Calculated properties

Calculations on SrRa₂F₆ [I4/mmm] with DFT-HSE06 yield a magnetization M of 0.00 μB per atom.
Calculations on InMgLi [I4mm] with DFT-PBEsol yield a magnetization M of 0.00 μB per atom.
With DFT-r2SCAN, we obtain for PdCsH₃ [P6₃/mmc] a magnetization M of 0.00 μB per atom.
Calculations on FeOCl-type hafnium chloronitride with r2SCAN+D4 yield a magnetization M of 0.00 μB per atom.
With DFT-r2SCAN, we obtain for perovskite manganese metatitanate a magnetization M of 0.00 μB per atom.
Calculations on Ca3Sc2Zr3O12 [Ia-3d] with DFT-r2SCAN yield a magnetization M of 0.00 μB per atom.
Calculations on nickel monohydride [P6₃/mmc] with DFT-r2SCAN yield a magnetization M of 0.00 μB per atom.
Calculations on PtLi₂Si₃ [P6₃/mmc] with DFT-r2SCAN yield a magnetization M of 0.00 μB per atom.